First-principles data

Rh, O hopping between interstitial positions, path: the lowest for long-range travel | DFT (r2SCAN) | migration barrier 1.55 eV
diamond cubic Si (Fd-3m), As migration by the interstitial mechanism, path: the lowest for long-range travel, charge -1 | DFT (r2SCAN) | migration barrier 0.59 eV